According to r2SCAN, CrRhSn2 (R-3m) has a net magnetization of 0.00 μ_B/atom.
At the r2SCAN level, Ru3WO8 (Immm) shows a net magnetization of 0.00 μ_B/atom.
At the r2SCAN level, tetragonal ZnI2 (I-42d) shows a net magnetization of 0.00 μ_B/atom.
At the r2SCAN level, monoclinic BaSnMoO6 (P21/m) shows a net magnetization of 0.00 μ_B/atom.
According to r2SCAN, orthorhombic BaIn2ZrSe6 (Pnma) has a net magnetization of 0.00 μ_B/atom.
According to r2SCAN+U, monoclinic CaMn2Fe14O24 (C2/m) has a net magnetization of 0.98 μ_B/atom.
According to r2SCANh, tetragonal KMnTe2 (I-4m2) has a net magnetization of 1.00 μ_B/atom.
At the r2SCAN level, tetragonal LaCoC (P4/mmm) shows a net magnetization of 0.00 μ_B/atom.
At the r2SCAN+rVV10 level, hexagonal SnRu2Se4 (P63/mmc) (remark: the magnetic order is undecided) shows a net magnetization of 0.07 μ_B/atom.
At the r2SCAN level, trigonal Gd2Mg2O5 (P-3m1) shows a net magnetization of 0.00 μ_B/atom.
At the r2SCAN level, YPt2B2C (I4/mmm) shows a net magnetization of 0.00 μ_B/atom.
According to r2SCAN, orthorhombic Pt2Si3 (Pnma) has a net magnetization of 0.00 μ_B/atom.
According to r2SCAN, tetragonal MgCN2 (I-42d) has a net magnetization of 0.00 μ_B/atom.
At the r2SCAN level, monoclinic YZnGaO4 (P21/c) shows a net magnetization of 0.00 μ_B/atom.
According to r2SCAN, orthorhombic YSi2N3 (Pba2) has a net magnetization of 0.00 μ_B/atom.
According to r2SCAN, orthorhombic Sr2Ga3Si4 (Cmc21) has a net magnetization of 0.00 μ_B/atom.
According to r2SCAN+rVV10, orthorhombic SnGeSiS6 (Fdd2) has a net magnetization of 0.00 μ_B/atom.
At the r2SCAN+rVV10 level, CuSnOF7 (P1) shows a net magnetization of 0.00 μ_B/atom.
According to r2SCAN, rhombohedral Ni5P4 (R3m) has a net magnetization of 0.00 μ_B/atom.
According to r2SCAN+U, LiCu4AlO8 (F-43m) has a net magnetization of 0.00 μ_B/atom.
According to r2SCAN, orthorhombic TiMn2Pd2 (Immm) has a net magnetization of 0.00 μ_B/atom.
At the r2SCAN+rVV10 level, rhombohedral TiGeO3 (R-3) shows a net magnetization of 0.00 μ_B/atom.
According to r2SCAN, monoclinic Sc2B3N5 (P21) has a net magnetization of 0.00 μ_B/atom.
At the r2SCAN+U level, olivine MgFeSiO4 shows a net magnetization of 0.00 μ_B/atom.
According to r2SCAN, rhombohedral Sr3AsP (R3c) has a net magnetization of 0.00 μ_B/atom.
At the r2SCAN level, orthorhombic LiNbFe2P2 (Pmma) shows a net magnetization of 0.00 μ_B/atom.
At the r2SCAN+rVV10 level, TaCN3 (P63/m) shows a net magnetization of 0.00 μ_B/atom.
According to r2SCAN, Sr8Fe3Ga4CrP4O12 (P-42m) (remark: the magnetic order is undecided) has a net magnetization of 0.00 μ_B/atom.
According to r2SCAN, triclinic Au3HSe2O8 (P-1) has a net magnetization of 0.00 μ_B/atom.
At the r2SCAN+rVV10 level, orthorhombic TiRuTeO7 (P21212) shows a net magnetization of 0.00 μ_B/atom.
According to HSE06+D3, triclinic CoTa2O7 (P-1) has a net magnetization of 0.00 μ_B/atom.
At the r2SCAN level, YCu2Si (Pmmn) shows a net magnetization of 0.00 μ_B/atom.